Calculated properties

crystal & space group & system & theory & remark & result \\
\hline
ZrCrGe & Pnma, No. 62 & - & r2SCAN & - & calculated band gap 0.00 eV \\
copper pyrovanadate & Fdd2, No. 43 & (210) surface plane & r2SCAN & may be polar & surface energy 0.59 J/m2 \\
W$_{16}$C$_{16}$H & Fmm2, No. 42 & NM calculation & r2SCAN & - & density 15.51 g/cm³; cohesive energy 7.78 eV/atom; states at Fermi level 0.089 per eV per atom \\
Zr4C3Bi & P63/mmc & - & r2SCAN & - & volume 15.8 Å³/atom \\
LiWIn26P26 & F-43m & - & r2SCAN+rVV10 & - & density 4.78 g/cm³; energy above competing phases 166 meV/atom; cohesive energy 3.36 eV/atom \\
Na3PtAg2Sn3 & P-62m & (10-10) surface & r2SCAN & - & work function 2.98 eV \\
Zr$_{8}$Si$_{2}$C$_{7}$ & P$\bar{3}$m1, No. 164 & (01$\bar{1}$3) surface plane & r2SCAN & - & surface energy 2.00 J/m2 \\
Ni3CuZn4 & P4/mmm & - & r2SCAN & - & shear modulus 56 GPa; Young's modulus 150 GPa \\
Hf$_{3}$Ir$_{2}$CuInSb$_{2}$ & Imm2, No. 44 & - & PBEsol & - & shear modulus 71 GPa; Young's modulus 183 GPa \\
PbCu$_{12}$Be$_{5}$Ge$_{6}$Se$_{24}$ & C2, No. 5 & - & HSE06 & - & volume 21.2 Å³/atom \\
HfTi$_{4}$N$_{5}$ & P6$_{3}$/mmc, No. 194 & (10$\bar{1}$7) surface plane & r2SCAN & - & surface energy 2.12 J/m2 \\
MgCdZn$_{2}$S$_{4}$ & I$\bar{4}$, No. 82 & P dopant on a S site & the study of a defect (r2SCAN+rVV10, along one configuration coordinate) & - & room-temperature width of the acceptor's emission band 0.38 eV; defect's Huang-Rhys factor 13.1 \\